{"compound": "monoclinic Hf₃Te₄", "space_group": "#12", "method": "LDA", "ΔHf [eV/atom]": -0.78}
{"compound": "trigonal NiIr₂F₉", "space_group": "#150", "method": "r2SCAN", "remark": "the magnetic order is undecided", "largest atom-resolved magnetic moment [μB]": 1.72, "μ_0M_s [T]": 0.23, "Fermi-level spin polarization magnitude [%]": 100, "lowest energy among non-FM spin configurations, referenced to FM [meV per magnetic atom]": 2}
{"compound": "trigonal Na₈Tl₇Ni₈FeF₄₈", "space_group": "#149", "system": "(0001) surface plane", "method": "r2SCAN", "remark": "may be polar", "surface energy σ [J/m²]": 0.48}
{"compound": "ZnGaSbTe", "space_group": "Pmn21", "method": "HSE06", "theoretical direct band gap [eV]": 1.49}
{"compound": "hexagonal Bi₂Ge₃O₉", "space_group": "#176", "system": "substitutional N impurity at the O site (N(O))", "method": "r2SCAN, against HSE06's band edges", "donor transition level below the conduction band minimum [eV]": 4.38, "depth of the defect's deepest level from the nearer band edge [eV]": 1.61, "depth of the impurity acceptor level above the top of the valence band [eV]": 1.61}
{"compound": "orthorhombic Nb₃Co₄B₇", "space_group": "#63", "system": "(113) surface plane", "method": "PET-MAD, on structures that it relaxed and DFT didn't", "remark": "on (113), O next to Co and Nb, H to B, Co and Nb", "E_ads(dissociated H₂O, adjacent fragments, MLIP//MLIP) [eV]": -1.19}
{"compound": "HfTi2N2", "space_group": "Immm", "system": "interstitial H", "method": "r2SCAN", "E_bind (single H interstitial) [eV]": 0.29, "V(host + one H atom) − V(host) [Å^3]": 0.4, "net cell magnetic moment change ΔM for one added H atom [μB]": 0.00}
{"compound": "rhombohedral Sc₃AsTe₂", "space_group": "#166", "method": "PBEsol", "E_surf for the lowest-energy termination of the most easily formed face [J/m²]": 0.73, "electron work function for the energetically most favorable surface orientation and termination [eV]": 3.95}
{"compound": "orthorhombic LaOS", "space_group": "#64", "method": "G0W0 from r2SCAN (with r2SCAN's spin-orbit coupling added)", "smallest direct bandgap in single-shot GW (G₀W₀) with spin–orbit effects [eV]": 3.62, "theoretical G0W0+SOC direct–fundamental gap difference [eV]": 0.56}
{"compound": "monoclinic Sr₄GeN₄", "space_group": "#15", "method": "r2SCAN", "theoretical band-gap energy [eV]": 1.41}
{"compound": "monoclinic PbHgS", "space_group": "#11", "method": "r2SCANh", "volume [Å³/atom]": 30.8}
{"compound": "hexagonal Mn₅Ge₃", "space_group": "#193", "system": "(0001) surface plane", "method": "r2SCAN", "r2SCAN molecular adsorption energy of H₂O [eV]": -0.65}